Simulation summary

formula; space group; system; method; result
4H-SiC; -; Si-site Ag (AgSi), lattice site of multiplicity 2 and Wyckoff letter b, bonded to 4 C, bond lengths averaging 1.89 Å; DFT-r2SCAN; "distance between Ag and its nearest neighbor C in the -3 charge state 2.16 angstrom; Ag displacement from the ideal lattice site, charge state -3 0.00 angstrom"
C; Fd-3m; Ag on C's site; DFT-r2SCAN; "distance between Ag and its nearest neighbor C in the 0 charge state 1.88 angstrom; Ag displacement from the ideal lattice site, charge state 0 0.01 angstrom; distance between Ag and its nearest neighbor C in the -1 charge state 1.87 angstrom; Ag displacement from the ideal lattice site, charge state -1 0.09 angstrom; distance between Ag and its nearest neighbor C in the -2 charge state 1.89 angstrom; Ag displacement from the ideal lattice site, charge state -2 0.04 angstrom"